Simulation summary

DD-r2SCAN run on wurtzite gallium(III) nitride, lithium–tin defect pair (Li_{Ga}–Sn_{Ga}), ground-state configuration in each charge state (remark: not checked against measurements) finished: relaxation volume for q = -1, EF at the VBM = 6.8 Å3, relaxation volume at charge -1, Fermi level at the bottom of the conduction band = 0.8 Å3, rate of change of the formation energy with equibiaxial tensile strain in (001), charge -1, Fermi level at the top of the valence band = -141 meV/%, rate of change of the formation energy with uniaxial-stress tensile strain along [100], q = -1, Fermi energy at the valence band edge, lowest value over orientations = -48 meV/%, upper limit over orientations of the formation energy vs. tensile strain slope, uniaxial stress along [100], charge -1, Fermi energy at the valence band edge = -46 meV/%
ωB97X-D3(BJ) run on intermediate in the gas-phase exchange of ligands between Hf(CH₃O)₂(CH₃)₂ and Al(CH₃)₃ to give Hf(CH₃O)(CH₃)₃ and Al(CH₃O)(CH₃)₂, spin multiplicity 1, containing both the breaking and the forming bonds finished: aluminum–oxygen distance for the bond that the reaction forms = 1.86 Å, Mayer bond order of the new Al–O bond made by the reaction = 0.53
PBEsol run on S diffusion along the Si-terminated 3C-SiC(111)/Ir(111) coincidence interface, 4:3 coincidence cell, rotation angle 30°, SiC strained by 1.9% and 1.9% (remark: the same calculation in r2SCAN missed its lab check; an idealized interface) finished: S_Ir–V_Ir pair migration barrier along [1̄01] = 2.44 eV, S_Ir–V_Ir pair migration barrier along [12̄1] = 2.44 eV, S interstitial/interstitialcy migration energy, [1̄01] direction = 1.78 eV, S interstitial/interstitialcy migration energy, [12̄1] direction = 1.78 eV
HISS run on O-on-C substitutional center near the interface of SiO₂ with the polar basal planes of 4H-SiC, in 4H-SiC, 3.6 Å from interface 2 on the C face (0001̄) facing SiO₂, bonded to 4 Si (remark: one site in one model; the same calculation in HSE06 missed its lab check) finished: ε(+2/0) − E_VBM, 4H-SiC = 1.77 eV
PBEsol ΔSCF on r2SCAN+rVV10 geometries run on α-cristobalite SiO2(101) with 4.9 single silanols per nm², N atom (in a molecule with no bond to the surface; bonded to 3 C and Al) of intact adsorbed AlH3(NMe3), coverage 0.61 per nm² (remark: its lab check passed, but had no case like this) finished: BE(N 1s) relative to E_vac of the surface prior to adsorption (single-line experimental calibration) = 406.86 eV
r2SCAN with HSE06 band edges run on zeta-niobia, niobium-site iron (Fe_{Nb}) (remark: a charge may not be stable; such peaks were too low in GaN; this method missed its lab check on levels) finished: free-to-bound emission peak (radiative electron capture, initial q = 0) = 1.36 eV
RPBE//rev-vdW-DF2 run on splitting of surface-bound Si₂Cl₆ into adsorbed SiCl₂SiCl₃ and one chlorine adatom on the silicon-terminated (101̄2) face of NbSi₂ precovered with 5.2 iodine atoms per square nanometer, surface cell area 1.53 nm² (remark: DFT didn't follow the whole path; it binds differently on the clean surface) finished: change in apparent activation energy relative to the clean surface, both measured from the gas phase = 1.30 eV
r2SCAN ΔSCF on r2SCAN+rVV10 geometries run on hydroxylated MgO(111), with 13.1 bridging OH per nm², C atom (in C5H5MgO3; bonded to H and 2 C; C-C 1.36 to 1.46 Å) of the adsorbed product of the step O-Mg(C5H5)* + O3 → O-Mg(C5H5O3)* (earlier: MgCp2 binds at O-H and loses Cp as CpH), coverage 1.09 per nm² (remark: not checked against measurements; the product may have lower forms) finished: ΔBE(C 1s) vs. C bonded to H, 2 C and Mg in MgCp2(g) = -2.16 eV, carbon 1s initial-state core-level shift relative to C bonded to H, 2 C and Mg in gaseous MgCp2 = -1.41 eV, final-state (screening) contribution to the C 1s binding-energy shift relative to C bonded to H, 2 C and Mg in gaseous MgCp2 = -0.75 eV
r2SCAN run on 4H-silicon carbide, boron–silicon defect pair (B_{C}–Si_{C}), 4H phase, q = -1, C lattice site with 4 C–Si distances of 1.89 Å (remark: such values missed their lab check; the frozen core may make Si's shifts 10 to 20% too large) finished: Si 2p XPS binding energy shift from the pristine host (initial-state approximation, one atom 3.5 Å away from the defect center) = -0.92 eV
DD-r2SCAN + one-dimensional multiphonon theory with HSE06 coupling run on rutile TiO2 [P42/mnm], Pd on Ti's site, net spin 1 μB at charge +1 and 0 μB at charge 0 (remark: the same atoms are lower as another defect; depends on the cell's size; the host also self-traps holes; from an extrapolated curve; such values missed their lab check badly, and real capture can be far faster) finished: σp (direct multiphonon, 300 K, q = 0) = 3.3e-15 cm²
r2SCAN run on hexagonal Ru (ruthenium metal) [P6₃/mmc, no. 194], free-standing (0001) nanofilm (thickness 2.99 nm), 14 atomic layers thick, top surface covered by an ordered hydrogen overlayer at 7.9 atoms nm⁻², T = 300 K, current ∥ [112̄0], from atomic-sphere projections finished: proportion of the total ballistic conductance G_bal in the hydrogen adlayer = 0.1 %, layer-resolved ballistic conductance fraction (layer 1 from the top) = 9.0 %, layer-resolved ballistic conductance fraction (layer 2 from the top) = 6.1 %, layer-resolved ballistic conductance fraction (layer 3 from the top) = 6.4 %, layer-resolved ballistic conductance fraction (layer 4 from the top) = 6.9 %, layer-resolved ballistic conductance fraction (layer 5 from the top) = 6.9 %
HSE06 on r2SCAN geometries run on H-terminated Si(100)-(2×1) (one H per dimer atom) after addition of 5.1 HCl per nm², recoil ejection of H from the surface, primary knock-on atom H, 1.55 Å deeper than the outermost atom, 1 H–Si bond to the slab, directed along the normal toward vacuum, 1.18 nm² cell, 0 K (remark: the same calculation in r2SCAN missed its lab check on differences between elements' cohesive energies) finished: unrelaxed binding energy of H (cost of removal as a neutral atom, all atoms fixed) = 3.78 eV
HSE06 on r2SCAN+rVV10 geometries run on wurtzite GaN co-doped with Mg (6.25% of cation sites) and W (2.08% of cation sites), zero stress, single Ga₄₄Mg₃WN₄₈ SQS, lowest-energy unconstrained switching path found, 48 f.u. reversed finished: calculated band gap Eg (at the transition state) = 2.7 eV
HSE06 ΔSCF on r2SCAN+rVV10 geometries run on fluorinated ZnO(101̄0) (wurtzite) with F at 11.9 per nm², O atom (bonded to C, and to Zn of the surface) of intact adsorbed HCOOH, coverage = 0.75/nm2 (remark: its lab check passed, but had no case like this; the surface is metastable, as it has a lower form; at best metastable, as a reacted form is lower) finished: BE(O 1s) relative to E_vac of the surface prior to adsorption (single-line experimental calibration) = 539.26 eV, O 1s BE shift from the substrate signal = 2.02 eV
HSE06 on r2SCAN geometries run on non-crystalline In₂O₃, In atom (neighbours O at 2.14, 2.15, 2.16, 2.18 and 2.34 Å; H at 1.96 Å; nearest metal In at 3.25 Å; 1.96 Å from the defect) at an O vacancy holding two H (charge +2; as one H on metal and a hydroxyl; the missing O was bonded to 4 In; nearest metals In at 2.1 Å, In at 2.1 Å, In at 2.4 Å, In at 2.6 Å and In at 3.5 Å) (remark: such values missed their lab check, which had only other elements; a learned potential made the glass) finished: indium-115 quadrupolar coupling C_Q = 144 MHz, EFG tensor asymmetry = 0.51
RPBE run on Ti substituting for Mo at the (211) twin boundary in C11b MoSi2, one solute atom per 0.85 nm² (remark: not checked against measurements) finished: Rice-Wang embrittlement energy per solute atom, signed negative for embrittlers and positive for cohesion enhancers, solute at its lowest-energy site on either fracture surface = -0.21 eV
rev-vdW-DF2 run on COOH adsorbed on Ir(211) precovered with 9.1 CO per nm², 1.09 nm² cell (remark: this method missed its lab check on clean surfaces) finished: reaction energy to form it from the gases H₂O, CH₄ and H₂ = 1.41 eV, adsorption energy penalty vs. the clean surface (positive = weaker binding) = 0.80 eV
HSE06 run on normal spinel magnesium aluminum oxide, magnesium-site cadmium (Cd_{Mg}) (remark: this charge state isn't settled) finished: minimum Cd–O interatomic distance in charge state 0 = 2.06 Å, Cd dopant offset from the lattice site at q = 0 = 0.00 Å
r2SCAN run on cubic AlN (aluminum nitride) [F4̄3m, no. 216], shear plane (111), shear direction [112̄], remaining stresses zero finished: true shear stress at a shear strain of 21% = 10.6 GPa, true shear stress at a shear strain of 24.5% = 11.3 GPa, true shear stress at a shear strain of 28% = 12.1 GPa, true shear stress at a shear strain of 31.5% = 12.7 GPa, true shear stress at a shear strain of 35% = 13.2 GPa, true shear stress at a shear strain of 38.5% = 13.0 GPa
r2SCAN + harmonic transition-state theory run on a regular Si-O bond near the interface of amorphous Hf0.5Zr0.5O2 on amorphous SiO2, 1.5 Å into the amorphous SiO2 from interface 1, total charge 0, reaction: Si-O + H2 → Si-H + H-O (remark: one path at one site in one model; only H's modes are counted; no tunnelling; not checked against measurements) finished: forward H/D kinetic isotope effect at 125 °C = 1.8, forward H/D kinetic isotope effect at 400 °C = 1.9, KIE (kH/kD) of the reverse reaction at 125 °C = 3.9, KIE (kH/kD) of the reverse reaction at 400 °C = 2.5
r2SCAN molecular dynamics run on fluorinated monoclinic HfO2(-111), with 18.3 F per nm², then modified (O replaced by 2 F: 2.3 per nm²), recoil ejection of HfF4 from the surface, outward normal recoil on the HfF₄ moiety as a whole, bridging ligands shared with neighbours included, surface coordination 3 Hf-F/2 F-Hf, Hf 1.52 Å down from the highest atom, 1.31 nm² surface cell, 0 K (remark: not checked against measurements; may be off, as the trajectory didn't conserve energy well) finished: estimated outward kinetic energy Ek retained by HfF₄ after ejection by a recoil of 10.42 eV = 0.18 eV
harmonic transition-state theory on optB88-vdW//rev-vdW-DF2 run on reaction TaCp2N* → TaCpN* + (Cp)* on N-terminated ε-TaN(10-11) (remark: the same calculation in rev-vdW-DF2 missed its lab check on barriers; an adsorbate's ring lies on the surface, and has nearly left its metal) finished: log10 of the forward rate constant in s⁻¹ at 200 °C = 10.7, log10 of the forward rate constant in s⁻¹ at 300 °C = 11.1, log10 of the forward rate constant in s⁻¹ at 400 °C = 11.4
LAK on r2SCAN geometries run on amorphous GaZnO_x (Ga/Zn = 1/2), Zn atom (bonded to 4 O; 2.46 Å from the defect) at interstitial H (charge +1; as a hydroxyl; nearest metals Zn at 2.3 Å, Zn at 2.5 Å, Ga at 2.6 Å, Zn at 2.8 Å and Zn at 2.9 Å) (remark: such values missed their lab check; a learned potential made the glass) finished: ⁶⁷Zn quadrupolar coupling constant C_Q = 26.8 MHz
r2SCAN+rVV10 run on antipolar o-Hf₀.₅Zr₀.₅O₂ (Pbca) with 3.12% of cation sites occupied by Ba and 3.12% by W, 0 GPa, Hf₁₅Zr₁₅BaWO₆₄ quasirandom supercell, single configuration (remark: not checked against measurements) finished: calculated band gap Eg (counting any defect levels) = 2.5 eV
r2SCAN with semicore states run on a-In–Ga–Zn–O with cation ratio In:Ga:Zn = 1:2:1, O atom (bonded to 2 In and 1 Zn at 1.89 to 2.15 Å), quenched, defect-free, sample ID 6 (remark: such values missed their lab check; a learned potential made the glass) finished: NQCC C_Q for ¹⁷O = 5.77 MHz
B3LYP-D4/C-PCM run on the aqueous oxidation of the Si-Sb bond of Si(OH)3-SbH2 (a cluster model of antimony-doped silicon) by peracetic acid, 3 further explicit waters, etchant at 1 mol/L, one-step oxidation (remark: this method missed its lab check) finished: ΔG(lower → upper point) at T = 25 °C using the barrier-determining pair from ωB97M-V = 72.8 kJ mol⁻¹
r2SCAN+rVV10//rev-vdW-DF2 run on CHCHCHC on Al/Cu-terminated θ-CuAl₂(101) (remark: the same calculation in rev-vdW-DF2 missed its lab check) finished: energy of formation from CH₄(g) and H₂(g) = 5.98 eV
r2SCAN with semicore states run on a-In–Ga–Zn–O with cation ratio In:Ga:Zn = 3:1:1, O atom (bonded to 2 In and 2 Zn at 1.88 to 2.22 Å), quenched, defect-free, sample ID 7 (remark: such values missed their lab check; a learned potential made the glass; the sign means little, as η is near 1) finished: NQCC C_Q for ¹⁷O = 2.89 MHz
r2SCAN run on amorphous In-Ga oxide (In:Ga = 1:5), O atom (bonded to 3 Ga; 3.07 Å from the defect) at interstitial H (charge +1; as a hydroxyl; nearest metals Ga at 2.3 Å, In at 2.4 Å, Ga at 2.5 Å, In at 2.7 Å and Ga at 2.8 Å) (remark: not checked against measurements; a learned potential made the glass; without the cell's charged background, about 0.2 eV higher per unit of positive charge; with the core hole its sign may differ) finished: initial-state O 1s binding energy relative to the average for oxygen in the defect-free film = -0.14 eV, ΔEB(O 1s, initial state) with respect to the same site in the defect-free cell = 0.18 eV
RPBE//rev-vdW-DF2 run on reaction 8/3 Ti(CH3)Cl3(g) + 8/3 [Al(CH3)2Cl]2(g) → TiAl2(s) + 5/3 TiCl4(g) + 10/3 Al(CH3)Cl2(g) + 10 CH3(g) (remark: this method missed its lab check, putting depositions too far uphill) finished: reaction energy without zero-point or thermal corrections = 18.61 eV, Gibbs reaction energy at 200 °C, all gases at 1 bar each = 11.00 eV, Gibbs reaction energy at 300 °C, all gases at 1 bar each = 9.62 eV, Gibbs reaction energy at 400 °C, all gases at 1 bar each = 8.27 eV
HSE06 (partly with r2SCAN force constants) + T-matrix run on rutile GeO2 [P42/mnm], vacancy on O's site, charge +2 (remark: not checked against measurements; the defect's scattering is probably a little low; a charged defect's resonance can depend on the cell's size; a lower structure may have been missed; this charge state may not be the stable one) finished: lowest phonon scattering resonance frequency (sharp or broad) from phase-shift analysis = 4.2 THz
r2SCAN with semicore states run on amorphous InGaO_x (In/Ga = 1/2), Ga atom (bonded to 4 O at 1.85 to 1.88 Å) (the lower in coupling of 2 such), quenched, defect-free, sample ID 3 (remark: such values missed their lab check; a learned potential made the glass) finished: ⁷¹Ga quadrupolar coupling constant C_Q = -24.3 MHz